Computed values

With DFT (r2SCAN), we obtain for a (100)-oriented surface of orthorhombic SrNi2Al3 intermetallic (space group Cmcm, no. 63) (no spin) a specific surface energy of 1.28 J/m^2.